r2SCAN+rVV10 predicts that a film of tetragonal BiOBr(001) on monoclinic Y$_{2}$MoO$_{6}$(100) has an ideal work of separation (W$_{sep}$) of 0.36 J m⁻², a closest atomic contact across the interface of 2.86 Å and an interface dipole (ID) of -0.42 eV.